Computed values

Within r²SCAN, interstitial Cl in Zr5NbC6 (space group C2/m) is found to have a change in total cell magnetisation on addition of one chlorine atom of 0.00 μB. Within r²SCAN, chlorine at an interstitial site (Cl_{i}) in monoclinic N6Y5Zr (space group C2/m) is found to have a change in total cell magnetisation on addition of one chlorine atom of 0.00 μB. Within r²SCAN, chlorine at an interstitial site (Cl_{i}) in orthorhombic BCo2Fe (space group Pnma) is found to have a change in total cell magnetisation on addition of one chlorine atom of -1.57 μB. Chlorine at an interstitial site (Cl_{i}) in rhombohedral BaGdO2 (space group R-3m) was studied in r²SCAN, where its change in total cell magnetisation on addition of one chlorine atom equals 0.00 μB. Interstitial Cl in CaLu2O4 (space group Pnma) was studied in r²SCAN, where its change in total cell magnetisation on addition of one chlorine atom equals 1 μB. Interstitial Cl in Zr3Ta3N (space group Fd-3m) was studied in r²SCAN, where its change in total cell magnetisation on addition of one chlorine atom equals 0.00 μB.